Calculated properties

* ZnAu3GaSe4 (space group P4/nmm): r2SCAN+rVV10 formation energy from the elements -0.15 eV atom⁻¹
* lanthanum cobalt germanide LaCoGe (space group #109): r²SCAN formation energy from the elements -0.52 eV atom⁻¹